Formula; Symmetry; Method; Result
SrMg8Pd4; I4/mmm; r²SCAN; "EFG tensor eigenvalue Vzz for Sr 2.68 ×10²¹ V/m²; asymmetry parameter η of the Sr EFG tensor 0.00; modulus of the strontium nuclear quadrupole coupling e²Qq/h 19.8 MHz; highest zero-field quadrupole resonance frequency of the Sr nuclei 3.30 MHz; EFG tensor eigenvalue Vzz for Pd -9.88 ×10²¹ V/m²; asymmetry parameter η of the Pd EFG tensor 0.01"
PtRh6Fe2; C2/m; r²SCAN; "EFG tensor eigenvalue Vzz for Fe -1.11 ×10²¹ V/m²; asymmetry parameter η of the Fe EFG tensor 0.24"
Pd6Sr2As3; P-62m; r²SCAN; "EFG tensor eigenvalue Vzz for Sr 1.90 ×10²¹ V/m²; asymmetry parameter η of the Sr EFG tensor 0.00; modulus of the strontium nuclear quadrupole coupling e²Qq/h 14.0 MHz; highest zero-field quadrupole resonance frequency of the Sr nuclei 2.34 MHz; EFG tensor eigenvalue Vzz for As -3.21 ×10²¹ V/m²; asymmetry parameter η of the As EFG tensor 0.12"
PdGd2SrO5; P4/mbm; r²SCAN; "EFG tensor eigenvalue Vzz for Sr -2.76 ×10²¹ V/m²; asymmetry parameter η of the Sr EFG tensor 0.00; modulus of the strontium nuclear quadrupole coupling e²Qq/h 20.4 MHz; highest zero-field quadrupole resonance frequency of the Sr nuclei 3.39 MHz; EFG tensor eigenvalue Vzz for Gd 8.34 ×10²¹ V/m²; asymmetry parameter η of the Gd EFG tensor 0.60"
RhP3O9; Cc; r²SCAN; "EFG tensor eigenvalue Vzz for Rh 0.96 ×10²¹ V/m²; asymmetry parameter η of the Rh EFG tensor 0.41"
Ir9FeCr2; P4/mmm; r²SCAN; "EFG tensor eigenvalue Vzz for Cr -0.11 ×10²¹ V/m²; asymmetry parameter η of the Cr EFG tensor 0.00; modulus of the chromium nuclear quadrupole coupling e²Qq/h 0.417 MHz; highest zero-field quadrupole resonance frequency of the Cr nuclei 0.209 MHz; EFG tensor eigenvalue Vzz for Fe 0.97 ×10²¹ V/m²; asymmetry parameter η of the Fe EFG tensor 0.00"
TiSc3; P6_3/mmc; r²SCAN; "EFG tensor eigenvalue Vzz for Sc -1.25 ×10²¹ V/m²; asymmetry parameter η of the Sc EFG tensor 0.75; modulus of the scandium nuclear quadrupole coupling e²Qq/h 6.65 MHz; highest zero-field quadrupole resonance frequency of the Sc nuclei 1.34 MHz; EFG tensor eigenvalue Vzz for Ti 1.17 ×10²¹ V/m²; asymmetry parameter η of the Ti EFG tensor 0.00"
MoV; Cmmm; r²SCAN; "EFG tensor eigenvalue Vzz for V -0.52 ×10²¹ V/m²; asymmetry parameter η of the V EFG tensor 0.27; modulus of the vanadium nuclear quadrupole coupling e²Qq/h 0.654 MHz; highest zero-field quadrupole resonance frequency of the V nuclei 0.139 MHz; EFG tensor eigenvalue Vzz for Mo -2.66 ×10²¹ V/m²; asymmetry parameter η of the Mo EFG tensor 1"
LaRu2Zn2B; P4/mmm; r²SCAN; "EFG tensor eigenvalue Vzz for La -18.8 ×10²¹ V/m²; asymmetry parameter η of the La EFG tensor 0.00; modulus of the lanthanum nuclear quadrupole coupling e²Qq/h 93.4 MHz; highest zero-field quadrupole resonance frequency of the La nuclei 20.0 MHz; EFG tensor eigenvalue Vzz for Ru 12.8 ×10²¹ V/m²; asymmetry parameter η of the Ru EFG tensor 0.52"
L12 Ni3Co; -; r²SCAN; "EFG tensor eigenvalue Vzz for Co 0.00 ×10²¹ V/m²; EFG tensor eigenvalue Vzz for Ni 1.44 ×10²¹ V/m²; asymmetry parameter η of the Ni EFG tensor 0.00; modulus of the nickel nuclear quadrupole coupling e²Qq/h 5.66 MHz; highest zero-field quadrupole resonance frequency of the Ni nuclei 2.83 MHz"
BaAsS2; C2; r²SCAN+rVV10; "EFG tensor eigenvalue Vzz for Ba -8.66 ×10²¹ V/m²; asymmetry parameter η of the Ba EFG tensor 0.78; modulus of the barium nuclear quadrupole coupling e²Qq/h 49.4 MHz; highest zero-field quadrupole resonance frequency of the Ba nuclei 27.1 MHz; EFG tensor eigenvalue Vzz for As -19.7 ×10²¹ V/m²; asymmetry parameter η of the As EFG tensor 0.46"
CoRu; Pmma; r²SCAN; "EFG tensor eigenvalue Vzz for Co 1.80 ×10²¹ V/m²; asymmetry parameter η of the Co EFG tensor 0.57; modulus of the cobalt nuclear quadrupole coupling e²Qq/h 18.2 MHz; highest zero-field quadrupole resonance frequency of the Co nuclei 3.78 MHz; EFG tensor eigenvalue Vzz for Ru -1.56 ×10²¹ V/m²; asymmetry parameter η of the Ru EFG tensor 0.40"